First-principles data

| formula | symmetry | theory | remark | semilocal E$_g$(surface)/E$_g$(bulk) [%] |
|---|---|---|---|---|
| gallium(III) nitride | - | derived from a search for surface states (r²SCAN) | may differ on a face or cut of like energy | 88 |
| scandium indium oxide (ScInO$_3$) | R3c, no. 161 | derived from a search for surface states (r²SCAN) | - | 74 |
| gallium aluminum oxide (GaAlO$_3$) | Pna2$_1$, no. 33 | derived from a search for surface states (r²SCAN) | may differ on a face or cut of like energy; a learned potential puts a cut that couldn't be used 0.25 J/m² lower | 73 |
| cubic perovskite strontium metasilicate | - | derived from a search for surface states (r²SCAN) | - | 96 |
| beryllium diphosphide | C2/c, no. 15 | derived from a search for surface states (r²SCAN) | may differ on a face or cut of like energy | 98 |
| magnesium cadmium zinc telluride (MgCd$_2$ZnTe$_4$) | I$\bar{4}$, no. 82 | derived from a search for surface states (r²SCAN) | may differ on a face or cut of like energy | 100 |
| ZnAl$_2$GeN$_4$ | I$\bar{4}$2m, no. 121 | derived from a search for surface states (r²SCAN) | may differ on a face or cut of like energy | 72 |
| β-Al2TiO5 | Cmcm | derived from a search for surface states (r²SCAN) | - | 98 |
| magnesium zinc oxide (Mg$_5$ZnO$_6$) | C2/m, no. 12 | derived from a search for surface states (r²SCAN) | may differ on a face or cut of like energy | 80 |
| CuAu-ordered In$_{0.5}$Al$_{0.5}$As | - | derived from a search for surface states (r²SCAN) | may differ on a face or cut of like energy | 90 |
| Zn$_2$SnSiN$_4$ | Pmn2$_1$, no. 31 | derived from a search for surface states (r²SCAN+rVV10) | - | 89 |
| AlAsO4 | P3121 | derived from a search for surface states (r²SCAN) | - | 92 |
| barium indium oxide (Ba$_4$In$_6$O$_{13}$) | Iba2, no. 45 | derived from a search for surface states (r²SCAN) | may differ on a face or cut of like energy | 100 |
| LuAgSe2 | P212121 | derived from a search for surface states (r²SCAN+rVV10) | may differ on a face or cut of like energy | 100 |
| strontium magnesium arsenide (SrMg$_2$As$_2$) | P$\bar{3}$m1, no. 164 | derived from a search for surface states (r²SCAN) | - | 100 |
| B1 lead(II) telluride | - | derived from a search for surface states (r²SCAN+rVV10) | - | 94 |
| zinc vanadium nitride (Zn$_2$VN$_3$) | Cmc2$_1$, no. 36 | derived from a search for surface states (r²SCAN) | - | 97 |
| BaCuSeF | P4/nmm | derived from a search for surface states (r²SCAN) | may differ on a face or cut of like energy | 87 |
| RhSbS | P2$_1$3, no. 198 | derived from a search for surface states (r²SCAN) | - | 43 |
| CdAlSbTe | R3m | derived from a search for surface states (r²SCAN+rVV10) | - | 95 |
| C2S | Pbam, no. 55 | derived from a search for surface states (r²SCAN) | a learned potential puts a cut that couldn't be used 0.34 J/m² lower; the crystal distorts in a learned potential | 37 |
| Bi$_{12}$GeO$_{20}$ | I23, no. 197 | derived from a search for surface states (r²SCAN) | may differ on a face or cut of like energy | 95 |
| Mg2ZnO3 | Immm | derived from a search for surface states (r²SCAN) | may differ on a face or cut of like energy | 85 |
| barium scandium oxide (Ba$_2$Sc$_2$O$_5$) | Ima2, no. 46 | derived from a search for surface states (r²SCAN) | - | 74 |
| defect chalcopyrite zinc gallium selenide | - | derived from a search for surface states (r²SCAN) | may differ on a face or cut of like energy | 66 |
| yttrium indium nitride (YInN$_2$) | Pna2$_1$, no. 33 | derived from a search for surface states (r²SCAN) | may differ on a face or cut of like energy | 70 |
| Cu2 Mg1 Si1 Te4 | #121 | derived from a search for surface states (r²SCAN+rVV10) | - | 97 |
| rock-salt barium monoxide | - | derived from a search for surface states (r²SCAN) | - | 100 |
| strontium lanthanum oxide (Sr$_3$La$_4$O$_9$) | Cc, no. 9 | derived from a search for surface states (r²SCAN) | a learned potential puts a cut that couldn't be used 0.19 J/m² lower | 54 |
| calcium silver telluride (CaAg$_2$Te$_2$) | P$\bar{3}$m1, no. 164 | derived from a search for surface states (r²SCAN+rVV10) | - | 99 |
| indium oxyfluoride | Pmn2$_1$, no. 31 | derived from a search for surface states (r²SCAN) | - | 100 |
| zinc-blende GaP | F-43m | derived from a search for surface states (r²SCAN) | - | 72 |